Computed values

crystal & space group & functional & states at the Fermi level per eV per atom of its element (In 5s) & states at the Fermi level per eV per atom of its element (In 5p) & states at the Fermi level per eV per atom of its element (Ga 4s) & states at the Fermi level per eV per atom of its element (Ga 4p) \\
\hline
Mg7In12Ga & R-3 & r2SCAN & 0.14 & 0.40 & 0.11 & 0.55 \\